Simulation summary

crystal & symmetry & case & method & remark & log10 of the solubility in S atoms per host atom (100 °C) & log10 of the solubility in S atoms per host atom (400 °C) & log10 of the solubility in S atoms per host atom (800 °C) \\
\hline
WC & P-6m2 & interstitial S, S takes a site of C and pushes that atom out, under 1 bar each of H2S and H2, if no compound forms & PBEsol on rescaled r2SCAN geometries & not checked against measurements & -81.6 & -46.4 & -29.9 \\